formula, functional, remark, bond dissociation energy at 0 K [eV]
the gas-phase dissociation P(OEt) → P + OEt, ωB97M-V//ωB97X-D3(BJ), not checked against measurements; a structure keeps a stray imaginary mode, 3.30
reaction BrCl(g) → Br(g) + Cl(g), CCSD(T)//ωB97X-D3(BJ), not checked against measurements, 2.12